Computed values

PbTi2O5 (Pbam, No. 55)
functional: r²SCAN
net magnetic moment: 0.00 μB per atom